Computed values

* dimerized Si(100)-(2×1) with one terminal Si-Cl bond per dimer atom, etch step (*Si)2(*SiCl)SiCl + H2O(g) → (*Si)2(*SiCl)Si(OH) + HCl(g) (H2O replacing Cl), cell area 1.18 nm²: RPBE//r2SCAN+rVV10 (remark: not checked against measurements) pre-reaction adsorption energy (negative = favorable) 0.31 eV, ΔE (separated reactants → separated products) 0.09 eV, reaction energy before product desorption (relative to isolated reactants) 0.86 eV, desorption energy of the gas-phase product -0.77 eV